Simulation summary

Task: estimate the DFT-r2SCAN result for monoclinic LaAc(BO3)2 in C2/c.
Answer: electrons per atom (filled shells, Ac 5f) 0.4, band centre from the valence band top (filled shells, Ac 5f) -2.27 eV, electrons per atom (filled shells, B 2p) 1.0, band centre from the valence band top (filled shells, B 2p) -4.08 eV, electrons per atom (filled shells, O 2p) 4.8 and band centre from the valence band top (filled shells, O 2p) -2.41 eV

Q: What does DFT-r2SCAN give for cubic RhPtZn2 in Fm-3m?
A: The electrons per atom (filled shells, Rh 4d) is 8.8, the band centre from the Fermi level (filled shells, Rh 4d) is -2.04 eV, the electrons per atom (filled shells, Pt 5d) is 9.3, the band centre from the Fermi level (filled shells, Pt 5d) is -3.31 eV, the electrons per atom (filled shells, Zn 3d) is 10 and the band centre from the Fermi level (filled shells, Zn 3d) is -7.05 eV.

Task: estimate the r2SCAN+U result for CoPtSbO6 in P42nm.
Answer: electrons per atom (filled shells, Co 3d) 6.8, band centre from the valence band top (filled shells, Co 3d) -5.11 eV, electrons per atom (filled shells, Pt 5d) 7.5, band centre from the valence band top (filled shells, Pt 5d) -3.81 eV, electrons per atom (filled shells, Sb 5s) 0.7 and band centre from the valence band top (filled shells, Sb 5s) -8.94 eV

Q: What does r2SCAN+U give for LiFe(SeO3)2 in I-42d?
A: The electrons per atom (filled shells, Fe 3d) is 5.6, the band centre from the valence band top (filled shells, Fe 3d) is -5.53 eV, the electrons per atom (filled shells, Se 4p) is 2.1, the band centre from the valence band top (filled shells, Se 4p) is -4.57 eV, the electrons per atom (filled shells, O 2p) is 5.0 and the band centre from the valence band top (filled shells, O 2p) is -2.52 eV.

Task: estimate the DFT-r2SCAN result for rhombohedral Li2SrP2O7 in R32.
Answer: electrons per atom (filled shells, P 3p) 1.1, band centre from the valence band top (filled shells, P 3p) -4.73 eV, electrons per atom (filled shells, O 2p) 5.1 and band centre from the valence band top (filled shells, O 2p) -2.29 eV

Q: What does DFT-r2SCAN give for orthorhombic HfCu5Zn7 in Imm2?
A: The electrons per atom (filled shells, Hf 5d) is 3.7, the band centre from the Fermi level (filled shells, Hf 5d) is -2.12 eV, the electrons per atom (filled shells, Cu 3d) is 9.8, the band centre from the Fermi level (filled shells, Cu 3d) is -3.35 eV, the electrons per atom (filled shells, Zn 3d) is 10 and the band centre from the Fermi level (filled shells, Zn 3d) is -7.55 eV.

Task: estimate the r2SCAN+rVV10 result for triclinic C30H32N2O8 in P-1.
Answer: electrons per atom (filled shells, N 2p) 3.4 and band centre from the valence band top (filled shells, N 2p) -6.40 eV

Q: What does r2SCAN+rVV10 give for monoclinic C10H4O2S2 in P21/c?
A: The electrons per atom (filled shells, C 2p) is 2.7, the band centre from the valence band top (filled shells, C 2p) is -4.70 eV, the electrons per atom (filled shells, H 1s) is 0.7, the band centre from the valence band top (filled shells, H 1s) is -6.05 eV, the electrons per atom (filled shells, O 2p) is 4.6 and the band centre from the valence band top (filled shells, O 2p) is -3.07 eV.

Task: estimate the DFT-r2SCAN result for tetragonal Nb2Pd9Te in P4/mmm.
Answer: electrons per atom (filled shells, Nb 4d) 3.9, band centre from the Fermi level (filled shells, Nb 4d) -3.66 eV, electrons per atom (filled shells, Pd 4d) 9.2, band centre from the Fermi level (filled shells, Pd 4d) -3.53 eV, electrons per atom (filled shells, Te 5s) 1.8 and band centre from the Fermi level (filled shells, Te 5s) -12.19 eV

Task: estimate the DFT-r2SCAN result for Tl4Si5O12 in C2/c.
Answer: electrons per atom (filled shells, Tl 6s) 1.8, band centre from the valence band top (filled shells, Tl 6s) -2.86 eV, electrons per atom (filled shells, Tl 6p) 0.6, band centre from the valence band top (filled shells, Tl 6p) -2.53 eV, electrons per atom (filled shells, Si 3p) 0.9 and band centre from the valence band top (filled shells, Si 3p) -5.56 eV

Task: estimate the DFT-r2SCAN result for CaHfZr2N4 in Imma.
Answer: electrons per atom (filled shells, Hf 5d) 2.3, band centre from the Fermi level (filled shells, Hf 5d) -4.38 eV, electrons per atom (filled shells, Zr 4d) 2.3, band centre from the Fermi level (filled shells, Zr 4d) -4.25 eV, electrons per atom (filled shells, N 2p) 4.3 and band centre from the Fermi level (filled shells, N 2p) -4.63 eV

Q: What does DFT-r2SCAN give for orthorhombic ZrNb2Rh5 in Pbam?
A: The electrons per atom (filled shells, Zr 4d) is 2.9, the band centre from the Fermi level (filled shells, Zr 4d) is -2.97 eV, the electrons per atom (filled shells, Nb 4d) is 4.0, the band centre from the Fermi level (filled shells, Nb 4d) is -3.26 eV, the electrons per atom (filled shells, Rh 4d) is 8.2 and the band centre from the Fermi level (filled shells, Rh 4d) is -3.18 eV.

Task: estimate the DFT-r2SCAN result for hexagonal Zr6GeP2 in P-62m.
Answer: electrons per atom (filled shells, Zr 4d) 3.2, band centre from the Fermi level (filled shells, Zr 4d) -2.08 eV, electrons per atom (filled shells, Ge 4s) 1.3, band centre from the Fermi level (filled shells, Ge 4s) -9.41 eV, electrons per atom (filled shells, Ge 4p) 3.0 and band centre from the Fermi level (filled shells, Ge 4p) -3.23 eV

Q: What does DFT-r2SCAN give for monoclinic Sc4TeSe in P21/m?
A: The electrons per atom (filled shells, Se 4p) is 4.6 and the band centre from the Fermi level (filled shells, Se 4p) is -5.27 eV.

Q: What does DFT-r2SCAN give for La2Ga3Si in P-6m2?
A: The electrons per atom (filled shells, La 5d) is 2.1, the band centre from the Fermi level (filled shells, La 5d) is -1.86 eV, the electrons per atom (filled shells, La 4f) is 0.1, the band centre from the Fermi level (filled shells, La 4f) is -1.63 eV, the electrons per atom (filled shells, Ga 4s) is 1.0 and the band centre from the Fermi level (filled shells, Ga 4s) is -6.92 eV.

Task: estimate the DFT-r2SCAN result for Li3AgPu2Se6 in C2/m.
Answer: electrons per atom (filled shells, Ag 4d) 9.9, band centre from the valence band top (filled shells, Ag 4d) -3.22 eV, electrons per atom (filled shells, Pu 6d) 2.4, electrons per atom (filled shells, Pu 5f) 5.1, band centre from the valence band top (filled shells, Pu 5f) -1.48 eV and electrons per atom (filled shells, Se 4p) 4.6

Task: estimate the DFT-r2SCAN result for BaCa3(CO3)4 in R32.
Answer: electrons per atom (filled shells, Ba 5p) 5.9, band centre from the valence band top (filled shells, Ba 5p) -10.81 eV, electrons per atom (filled shells, C 2p) 1.4, band centre from the valence band top (filled shells, C 2p) -5.97 eV, electrons per atom (filled shells, O 2p) 4.9 and band centre from the valence band top (filled shells, O 2p) -3.16 eV

Task: estimate the DFT-r2SCAN result for Ti2RhZn in P4/mmm.
Answer: electrons per atom (filled shells, Ti 3d) 3.0, band centre from the Fermi level (filled shells, Ti 3d) -2.08 eV, electrons per atom (filled shells, Rh 4d) 8.3, band centre from the Fermi level (filled shells, Rh 4d) -3.44 eV, electrons per atom (filled shells, Zn 3d) 9.9 and band centre from the Fermi level (filled shells, Zn 3d) -7.58 eV

Task: estimate the DFT-r2SCAN result for hexagonal EuYbSn in P63/mmc.
Answer: electrons per atom (filled shells, Yb 4f) 13.8, band centre from the Fermi level (filled shells, Yb 4f) -0.28 eV, electrons per atom (filled shells, Sn 5s) 1.2, band centre from the Fermi level (filled shells, Sn 5s) -7.14 eV, electrons per atom (filled shells, Sn 5p) 3.0 and band centre from the Fermi level (filled shells, Sn 5p) -1.75 eV

Q: What does r2SCAN+rVV10 give for monoclinic Y4Bi2PSe in P2/m?
A: The electrons per atom (filled shells, Y 4d) is 2.0, the electrons per atom (filled shells, Bi 6s) is 1.6, the band centre from the Fermi level (filled shells, Bi 6s) is -11.16 eV, the electrons per atom (filled shells, Bi 6p) is 3.8, the band centre from the Fermi level (filled shells, Bi 6p) is -2.55 eV and the electrons per atom (filled shells, P 3p) is 4.0.

Q: What does DFT-r2SCAN give for trigonal Pt7Cu2 in P-31m?
A: The electrons per atom (filled shells, Pt 5d) is 9.0, the band centre from the Fermi level (filled shells, Pt 5d) is -3.36 eV, the electrons per atom (filled shells, Cu 3d) is 9.8 and the band centre from the Fermi level (filled shells, Cu 3d) is -2.10 eV.

Q: What does DFT-r2SCAN give for Ti4Co4Ge7 in I4/mmm?
A: The electrons per atom (filled shells, Ti 3d) is 3.0, the band centre from the Fermi level (filled shells, Ti 3d) is -2.04 eV, the electrons per atom (filled shells, Co 3d) is 8.0, the band centre from the Fermi level (filled shells, Co 3d) is -2.00 eV, the electrons per atom (filled shells, Ge 4s) is 1.4 and the band centre from the Fermi level (filled shells, Ge 4s) is -9.41 eV.

Q: What does DFT-r2SCAN give for EuThPd2 in P21/m?
A: The electrons per atom (filled shells, Eu 5d) is 1.5, the band centre from the Fermi level (filled shells, Eu 5d) is -1.99 eV, the electrons per atom (filled shells, Eu 4f) is 6.8, the band centre from the Fermi level (filled shells, Eu 4f) is -0.37 eV, the electrons per atom (filled shells, Th 6d) is 2.7 and the band centre from the Fermi level (filled shells, Th 6d) is -2.61 eV.

Task: estimate the DFT-r2SCAN result for tetragonal Y2Pd5Au in I4/mmm.
Answer: electrons per atom (filled shells, Y 4d) 2.0, band centre from the Fermi level (filled shells, Y 4d) -3.04 eV, electrons per atom (filled shells, Pd 4d) 9.3, band centre from the Fermi level (filled shells, Pd 4d) -2.81 eV, electrons per atom (filled shells, Au 5d) 9.6 and band centre from the Fermi level (filled shells, Au 5d) -4.95 eV

Q: What does DFT-r2SCAN give for monoclinic Ag2InAl in C2/m?
A: The electrons per atom (filled shells, Al 3p) is 2.3 and the band centre from the Fermi level (filled shells, Al 3p) is -3.83 eV.

Task: estimate the DFT-r2SCAN result for Sn2GeF6 in P-1.
Answer: electrons per atom (filled shells, Sn 5s) 1.7, band centre from the valence band top (filled shells, Sn 5s) -3.28 eV, electrons per atom (filled shells, Sn 5p) 0.9, band centre from the valence band top (filled shells, Sn 5p) -3.44 eV, electrons per atom (filled shells, Ge 4s) 1.6 and band centre from the valence band top (filled shells, Ge 4s) -4.28 eV

Q: What does DFT-r2SCAN give for tetragonal LaIrGa6 in P4/mmm?
A: The electrons per atom (filled shells, Ga 4s) is 1.0, the band centre from the Fermi level (filled shells, Ga 4s) is -6.85 eV, the electrons per atom (filled shells, Ga 4p) is 2.0 and the band centre from the Fermi level (filled shells, Ga 4p) is -3.67 eV.

Task: estimate the r2SCAN+rVV10 result for monoclinic C6H8N2OS in P21/c.
Answer: electrons per atom (filled shells, C 2p) 2.6, band centre from the valence band top (filled shells, C 2p) -5.16 eV, electrons per atom (filled shells, H 1s) 0.6, band centre from the valence band top (filled shells, H 1s) -5.57 eV, electrons per atom (filled shells, O 2p) 4.6 and band centre from the valence band top (filled shells, O 2p) -3.48 eV

Task: estimate the DFT-r2SCAN result for hexagonal Sc6PtSn2 in P-62m.
Answer: electrons per atom (filled shells, Sc 3d) 1.8, band centre from the Fermi level (filled shells, Sc 3d) -1.55 eV, electrons per atom (filled shells, Pt 5d) 8.9, band centre from the Fermi level (filled shells, Pt 5d) -3.95 eV, electrons per atom (filled shells, Sn 5s) 1.4 and band centre from the Fermi level (filled shells, Sn 5s) -7.71 eV

Task: estimate the DFT-r2SCAN result for orthorhombic TlV2S4 in Imm2.
Answer: electrons per atom (filled shells, Tl 6s) 1.8, band centre from the valence band top (filled shells, Tl 6s) -5.42 eV, electrons per atom (filled shells, Tl 6p) 1.0, electrons per atom (filled shells, V 3d) 3.8, band centre from the valence band top (filled shells, V 3d) -2.48 eV and electrons per atom (filled shells, S 3p) 4.5

Q: What does DFT-r2SCAN give for hexagonal Sc3Pd2In3 in P-62m?
A: The electrons per atom (filled shells, In 5p) is 2.4 and the band centre from the Fermi level (filled shells, In 5p) is -2.65 eV.

Q: What does r2SCAN+rVV10 give for orthorhombic HfZr2Bi3 in Cmcm?
A: The electrons per atom (filled shells, Hf 5d) is 3.1, the band centre from the Fermi level (filled shells, Hf 5d) is -1.75 eV, the electrons per atom (filled shells, Zr 4d) is 3.1, the band centre from the Fermi level (filled shells, Zr 4d) is -1.68 eV, the electrons per atom (filled shells, Bi 6s) is 1.6 and the band centre from the Fermi level (filled shells, Bi 6s) is -11.16 eV.